crystal  case  theory  remark  result
bare monoclinic HfO2(-111)  surface Hf atom (bonded to 6 O, and to N of the adsorbate; 0.8 Å below the adsorbate-free surface's top heavy atom; one of 2 alike) beside intact adsorbed SiH2(NHtBu)2, coverage 0.76 per nm²  PBEsol ΔSCF on r2SCAN+rVV10 geometries  its lab check passed, but had no case like this; its calibration, in a metal, may not carry over; at best metastable, as a reacted form is lower; less sure for a transition metal in a compound  Hf 4f7/2 BE (vs. E_vac of the adsorbate-free surface, one-point calibration to experiment) 21.20 eV
Si(100)-(2×1):Cl with Cl–Si–Si–Cl dimers  Hf atom (in C13H17HfO; bonded to O and 10 C, and to Cl of the surface) of reacted Hf(MeCp)2Me(OMe) (split into C13H17ClHfO (with Cl from the slab, with no bond to the surface) and CH3 (on Si)), surface coverage 0.42 nm⁻²  HSE06 ΔSCF on r2SCAN+rVV10 geometries  its lab check passed, but had no case like this; its calibration, in a metal, may not carry over; other products may be lower; less sure for a transition metal in a compound  Hf 4f7/2 BE (vs. E_vac of the adsorbate-free surface, one-point calibration to experiment) 20.89 eV
hydroxylated β-Ga2O3(010), with 5.8 terminal OH and 5.8 bridging OH per nm²  Hf atom (in C11H25HfN3; bonded to 3 N and 5 C, and to O of the surface) of reacted HfCp(NMe2)3 (turned into C11H25HfN3 (with H2 from the slab, on O)), coverage 0.73 per nm²  r2SCAN ΔSCF on r2SCAN+rVV10 geometries  its lab check passed, but had no case like this; its calibration, in a metal, may not carry over; other products may be lower; less sure for a transition metal in a compound  Hf 4f7/2 BE (vs. E_vac of the adsorbate-free surface, one-point calibration to experiment) 21.17 eV
hydroxyl-terminated α-Al2O3(0001) at a bridging OH coverage of 15.3 nm⁻²  Hf atom (in a molecule with no bond to the surface; bonded to 4 N) of intact adsorbed Hf(NEt2)4, surface coverage 0.73 nm⁻²  r2SCAN ΔSCF on r2SCAN+rVV10 geometries  its lab check passed, but had no case like this; its calibration, in a metal, may not carry over; less sure for a transition metal in a compound  Hf 4f7/2 BE (vs. E_vac of the adsorbate-free surface, one-point calibration to experiment) 19.58 eV
bare C54-TiSi2(001)  Hf atom (bonded to H, 3 N and C, and to 2 Si of the surface) of intact adsorbed HfCp(NMe2)3, coverage 0.64 per nm²  RPBE ΔSCF on r2SCAN+rVV10 geometries  its lab check passed, but had no case like this; the thin slab distorts; the surface is metastable, as it has a lower form; partly dissociated, with a bond stretched by over 18%; its calibration, in a metal, may not carry over; at best metastable, as a reacted form is lower; less sure for a transition metal in a compound  Hf 4f7/2 BE (vs. E_F, one-point calibration to experiment) 15.17 eV
adsorbate-free (100) surface of Si0.5Ge0.5 with p(2×2)-ordered tilted dimers  Hf atom (bonded to 4 N, and to 2 Ge of the surface) of intact adsorbed Hf(NMe2)4, surface coverage 0.82 nm⁻²  r2SCAN ΔSCF on r2SCAN+rVV10 geometries  its lab check passed, but had no case like this; one random arrangement of the alloy; its calibration, in a metal, may not carry over; a bond of the surface opens; less sure, as electrons probably drifted into a level that the hole pulls down; less sure for a transition metal in a compound  Hf 4f7/2 BE (vs. E_vac of the adsorbate-free surface, one-point calibration to experiment) 20.85 eV
zinc-blende ZnS(110) at 1 ML H2S (one per top Zn), a third of it split into SH and H  Hf atom (in Cl4Hf; bonded to 4 Cl, and to 2 S of the surface) of reacted HfCl4 (turned into Cl4H2HfS (with H2S from the slab, on S and Zn)), surface coverage 0.82 nm⁻²  PBEsol ΔSCF on r2SCAN+rVV10 geometries  its lab check passed, but had no case like this; the surface is metastable, as it has a lower form; its calibration, in a metal, may not carry over; other products may be lower; less sure, as electrons probably drifted into a level that the hole pulls down; less sure for a transition metal in a compound  Hf 4f7/2 BE (vs. E_vac of the adsorbate-free surface, one-point calibration to experiment) 21.68 eV
clean amorphous InGaZnO4 surface  Hf atom (in C4H12HfN2; bonded to 2 N, and to 3 O of the surface) of the adsorbed product of the step Hf(NMe2)3* → Hf(NMe2)2* + NMe2* (earlier: Hf(NMe2)4 dissociates at its bond to NMe2), surface coverage 0.86 nm⁻²  HSE06 ΔSCF on r2SCAN+rVV10 geometries  its lab check passed, but had no case like this; one small patch, and a learned potential made the glass; its calibration, in a metal, may not carry over; the product may have lower forms; less sure for a transition metal in a compound  Hf 4f7/2 BE (vs. E_vac of the adsorbate-free surface, one-point calibration to experiment) 21.23 eV